Calculated properties

crystal & system & functional & remark & Bader charge of Hf with the core hole (hole charge included) [e] \\
\hline
hydroxylated (-111) face of monoclinic-phase HfO2 bearing 2.3 terminal and 2.3 bridging OH groups per square nanometer & surface Hf atom (bonded to 6 O; 2.1 Å below the adsorbate-free surface's top heavy atom) beside reacted Ta(NtBu)(NEt2)3 (turned into C16H40N4Ta (with H from the slab, on O)), adsorbate coverage of 0.57 per nm² & r²SCAN on r²SCAN+rVV10 geometries & other products may be lower; less sure, as electrons probably drifted into a level that the hole pulls down & 2.71 \\